Calculated properties

Crystal  System  Functional  Mean in-plane outward displacement of the nearest H atoms from the guest (pore widening) [angstrom]  Mean in-plane outward displacement of the nearest C atoms from the guest (pore widening) [angstrom]
one CH4 molecule on free-standing graphene with a 10-atom vacancy cluster (two fused rings) edged by 8 C-H groups (one H per rim carbon)  saddle-point configuration for penetration  r²SCAN+rVV10  0.14  0.08